Computed values

YBiSe (P4/nmm), (100) surface, film 10.6 angstroms in thickness / MACE-MPA-0 (machine-learned potential) / surface energy per unit area 0.39 J m-2